## GeC (space group Imm2)
LDA results
softest optical mode frequency at q = 0 (negative if unstable): 174.5 1/cm

## HgAlSBr (space group Cm)
MACE-MPA-0 (machine-learned potential) results
remark: doubtful: it relaxed to a cell whose proportions differ from the given one's by over 8%
softest optical mode frequency at q = 0 (negative if unstable): 12.54 1/cm

## rubidium magnesium chloride (RbMgCl3) (space group Pm-3m), biaxial ε_∥ = -1%, (110) plane
PET-OMAD-S+D3(BJ) (machine-learned potential) results
softest optical mode frequency at q = 0 (negative if unstable): 72.61 1/cm

## V3Ta2NbC6 (space group P4mm)
r2SCAN+SOC results
formation energy per atom: -0.61 eV per atom

## KGaSi (space group P63/mmc)
HSE06 results
volume per atom: 27.4 Å³ per atom

## MgZnGa intermetallic (space group I4mm)
HSE06 results
calculated E_gap: 0.00 eV

## calcium scandium oxide (Ca2ScO3) (space group Immm)
PBEsol results
density of electronic states g(E) within roughly 0.2 eV on either side of the Fermi level: 0.261 states/eV per atom
isotropic shear modulus μ (Hill approximation): 95.47 GPa
Young's modulus (Voigt–Reuss–Hill average): 232.7 GPa
Drude ħω_p (rms average over x, y and z): 4.350 eV
ρ_0λ averaged over transport directions: 15.48 10⁻¹⁶ Ω m²
Poisson's ratio (Voigt–Reuss–Hill average): 0.219

## SiCN2 (space group Pmn21)
r2SCAN+D3(BJ)-ATM results
calculated E_gap: 1.97 eV

## Cd2HgZnTe4 (space group P3m1), +6.75% shear strain between [0001] and [11-20]
HISS results
calculated E_gap: 1.28 eV

## zinc titanium nitride (ZnTiN2) (space group I-42d)
PBEsol results
volume per atom: 11.8 Å³ per atom

## tetragonal YNbO4 (space group I41/a), biaxial ε_∥ = +0.8%, (001) plane
r2SCAN results
calculated lowest direct bandgap: 4.480 eV
expt.: unstrained YNbO4 (C2/c): optical gap = 4.3 eV (luminescence excitation spectrum)

## cesium cadmium telluride (Cs2CdTe2) (space group Ibam)
r2SCAN results
static k value: 8.1

## delafossite YCuO2 (space group R-3m), uniaxial [11-20] strain of +1%
r2SCAN results
softest optical mode frequency at q = 0 (negative if unstable): 126.1 1/cm
average high-frequency dielectric constant: 4.626
mean long-wavelength refractive index: 2.151

## α-NaFeO2-type SrHfN2, biaxial ε_∥ = -1%, (0001) plane
SCAN results
E_strain: 4.605 meV/atom
half-trace of the in-plane stress tensor (compression negative): -4.131 GPa

## Ta5Pt3 intermetallic (space group Cmmm)
r2SCAN+SOC results
formation energy per atom: -0.49 eV per atom

## L12 Pt3Sn, biaxial ε_∥ = +0.5%, (111) plane
PBEsol results
softest optical mode frequency at q = 0 (negative if unstable): 87.53 1/cm